Formula; Symmetry; System; Theory; Calculated Eg^dir [eV]
SrPb2SnTe3S; No. 6; +2% uniaxial deformation along [100]; DFT (PBEsol); 0.702